Formula; System; Functional; Remark; Result
loss of one H atom from adsorbed H2O2 to the Mo(110) surface, leaving OOH* and H*, at a CH2CHCH2 precoverage of 2.7 per nm²; 1.12 nm² surface supercell; RPBE//rev-vdW-DF2; "only an estimate, as no saddle converged; a reactant or product has no intact minimum"; saddle-point energy with respect to the gaseous reactant 0.24 eV
bixbyite In2O3; defect pair of In-site Mo and In-site Mg (MoIn–MgIn), charge +1, spin 1/2, on the In site with 6 O at a mean 2.18 Å and the In site with 6 O at a mean 2.19 Å, about C1 symmetry, nucleus: O with 1 Mo at 1.97 Å and 3 In at 2.27 to 2.36 Å, 1.97 Å from the atom with the most spin; HSE; -; "a_iso(¹⁷O) -3.03 MHz; ¹⁷O anisotropic hfi parameter (A∥ − a)/2 -6.71 MHz; ¹⁷O quadrupolar coupling constant C_Q 2.32 MHz; asymmetry parameter of the electric-field-gradient (EFG) tensor 0.17; net spin within the atom's Voronoi cell 0.043 electrons; N_p↑ − N_p↓ in the atom's PAW sphere 0.017 electrons"